At the HSE06 ΔSCF on r2SCAN geometries level, an O atom (neighbours Ga at 1.89 Å (which has 4 O), Zn at 2.04 Å (4 O), In at 2.19 Å (5 O), In at 2.36 Å (6 O)) in amorphous InGaZnO4 (defect-free, quenched sample 1) (remark: not checked against measurements; a learned potential made the glass) shows an O 1s binding energy relative to the average for oxygen in the defect-free film of 0.32 eV.